Simulation summary

Al$_3$Os$_2$ [I4/mmm, tetragonal], free-standing (101) nanofilm (thickness 0.36 nm), 6 atomic layers, both faces Al-terminated and cut 0.59 Å above the next Al layer | PBEsol on rescaled r²SCAN geometries (remark: this method missed its lab check on elements' work functions) | Φ 3.67 eV
rhombohedral Bi2Te3 [R-3m], Ta on Bi's site | r²SCAN+rVV10 | nearest-neighbor Ta-Te distance (charge state +2) 2.76 Å | displacement of Ta from the lattice site in charge state +2 0.14 Å | nearest-neighbor Ta-Te distance (charge state +1) 2.81 Å | displacement of Ta from the lattice site in charge state +1 0.19 Å | nearest-neighbor Ta-Te distance (charge state 0) 2.83 Å | displacement of Ta from the lattice site in charge state 0 0.19 Å
Rh [Fm-3m], (5 5 -1) surface, unreconstructed, vicinal to (110) | RPBE on rescaled PBEsol geometries (remark: not checked against measurements) | work function 4.49 eV
interstitial H near the interface of HfO2/SiO2 on Si0.75Ge0.25(001) strained to Si, 1.3 Å into the amorphous SiO2 from interface 1, the upper (001) face of Si0.75Ge0.25 against SiO2, bonded to 1 Si at charge +1, bonded to 1 Si at charge -1 | TASK (remark: one site in one model; its rebonding leaves an atom further out short of a bond; not converged with the cell's size; the same calculation in HSE06 missed its lab check) | effective correlation energy U_eff at charge state 0 -0.40 eV
HfF4(100) with one added HfF4 unit, reaction Hf* + F* + HNMe2(g) → Hf(NMe2)* + HF(g) at the added Hf atom (originally bonded to 6 F), 1.52 nm² cell | HSE06-D3(BJ)//r²SCAN+rVV10 (remark: not checked against measurements) | reaction energy of the ligand's uptake 0.72 eV
aqueous hydrolysis of [BF$_3$-F]⁻ at its B–F bond with the help of HF, 3 further explicit waters, etchant at 1 mol/L, direct path with no adduct | r²SCAN-D4/SMD//B3LYP-D4 (remark: this method missed its lab check) | free energy of activation ΔG$_{act}$ (25 °C, max. rise from reactants or any prior minimum) 134.0 kJ/mol | log10(k$_{Eyring}$/s⁻¹) per bond at 25 °C with 1 mol/L etchant -10.7
siloxane-reconstructed bare α-quartz SiO$_2$(0001) after addition of HCl at 3.5 nm⁻², recoil ejection of OH from the surface, kick along the outward normal to the group OH as a whole, which has 1 O-Si bond to the surface and whose O lies 0.72 Å below the highest atom, 1.44 nm² cell at 0 K, one trajectory after a recoil of 6.983 eV | r²SCAN molecular dynamics | force on OH at 6.38 fs (positive back toward the surface) 4.95 eV/Å | force on OH at 14.39 fs (positive back toward the surface) 3.89 eV/Å | force on OH at 24.89 fs (positive back toward the surface) 1.98 eV/Å | force on OH at 41.39 fs (positive back toward the surface) 0.74 eV/Å | force on OH at 62.39 fs (positive back toward the surface) 0.34 eV/Å
initially clean α-MoO$_3$(010) slab in which 1.5 oxygen atoms per nm² have each been exchanged for 2 Cl, 1.29 nm² cell | r²SCAN+rVV10 (remark: a rebuilt layer, which a real surface needn't reach; the slab may be too thin) | total number of ruptured back bonds in the cell 1